Computed values

zinc-blende GaP (110), slab: large by r2SCAN → H₂O adsorption energy with the functional used in this calculation -1.00 eV
PdAsS (100) (P2₁3, cubic) by r²SCAN+rVV10 → H₂O adsorption energy with the functional used in this calculation -0.43 eV
Bi₆WO₁₂ (112̄0) (R3̄, rhombohedral) by r²SCAN+rVV10 → H₂O adsorption energy with the functional used in this calculation -0.77 eV
wadeite-type Rb₂TiSi₃O₉ (101̄0) by r2SCAN → H₂O adsorption energy with the functional used in this calculation -0.73 eV
Cu2ZrTe3 (C2/m), (20-1) surface by r²SCAN+rVV10 → H₂O adsorption energy with the functional used in this calculation -0.88 eV
Zn₃V₂TeO₁₀ (010) (P2₁/c, monoclinic), slab: large by r2SCAN → H₂O adsorption energy with the functional used in this calculation -1.60 eV
pyrochlore La₂Hf₂O₇ (110) by r²SCAN+rVV10 → H₂O adsorption energy with the functional used in this calculation -1.12 eV
β-MgMoO₄ (110) by r2SCAN → H₂O adsorption energy with the functional used in this calculation -0.67 eV